DFT results

Cu<sub>5</sub>Au<sub>6</sub> (space group Immm) | DFT (LDA) | magnetization M: 0.0 Bohr magnetons per atom
(1 1 0)-oriented Y<sub>4</sub>RhAg surface (space group F-43m) | r2SCAN+rVV10 | surface energy: 1.3 J m-2
Hf15TiO32 (space group Im-3m) | DFT (r2SCAN) | E<sub>f</sub>: -3.7 eV/atom
MgSn<sub>2</sub>B<sub>2</sub>O<sub>8</sub> (space group P-1) | hybrid DFT (HSE06) | calculated smallest direct gap: 4.05 eV
InAsSe<sub>3</sub> (space group Cmc2<sub>1</sub>) | the study of doping limits (r2SCAN+rVV10, against HSE06's band edges) | CBM energy minus n-type Fermi-level pinning energy: 0.24 eV | p-type pinning energy relative to the VBM: -0.03 eV
ZrS<sub>3</sub> (space group P2<sub>1</sub>/m) | r2SCAN+D4 | crystal density: 3.68 g/cm³ | energy relative to the most stable decomposition products: -87 meV/atom [measured: density = 3.66 g/cm³ (monoclinic, 298 K)]
Sc6Te3Se2 (space group C2/m) | DFT (r2SCAN) | elongation of the Wulff shape: 1.01 | flatness of the equilibrium crystal habit: 1.01 | relative area of the most exposed facet family in the Wulff construction: 65 % | average surface energy of the equilibrium crystal shape: 0.481 J m-2 | formation energy ΔE<sub>f</sub> for a 5 nm crystallite: -1.184 eV/atom | sphericity of the equilibrium crystal shape: 0.81
YSbSe<sub>3</sub> (space group R3m) | rev-vdW-DF2 | volume: 28 Å^3/atom
Zn<sub>2</sub>SiSe<sub>4</sub> (space group I-4) | hybrid DFT (HSE06) | E<sub>f</sub>: -0.7 eV/atom
MgCd2Te3 (space group I-4m2) | r2SCAN+rVV10 | E<sub>f</sub>: -0.7 eV/atom
Y2MnFeO6 (space group P21/c) | r2SCAN+U | incompressibility: 186 GPa
(0001)-oriented ilmenite-type ZnSiO<sub>3</sub> surface | DFT (r2SCAN) | IP: 6.2 eV
Ba2LaRuO6 (space group C2/m), neutral O vacancy | DFT (r2SCAN) | vacancy-induced Δμ<sub>tot</sub>: 1.24 Bohr magnetons
Hf3Cu4Si2 (space group P-62m), (11-21) surface | DFT (r2SCAN) | surface energy: 2.1 J m-2
CoSbS (space group Pbca) | r2SCAN+rVV10 | calculated smallest direct gap: 0.66 eV [measured: band gap = 0.5 eV (pararammelsbergite type, thermal gap, from data above 600 K, resistivity vs temperature)]
Hg<sub>2</sub>SiTe<sub>4</sub> (space group I-4) | r2SCAN+rVV10 | E<sub>f</sub>: -0.1 eV/atom